Simulation summary

According to PBE+U, MnCu6Fe2F18 in P321 has a formation energy of -2.12 eV/atom.
According to DFT (LDA), Fe2CoPdNi4 in Pmmm (remark: doubtful: it includes the strain energy of another functional's geometry) has a formation energy of 0.00 eV/atom.